{"formula": "hafnon (HfSiO₄)", "case": "(110) facet, 9.4 Å film", "xc": "DFT-PBE", "ionisation energy [eV]": 7.88}
{"formula": "orthorhombic perovskite SrZrO₃(001)", "sg": "Pnma", "case": "5.8 Å film", "xc": "r2SCAN+rVV10", "remark": "doubtful: it includes the strain energy of another functional's geometry", "surface energy γ [J/m^2]": 1.40}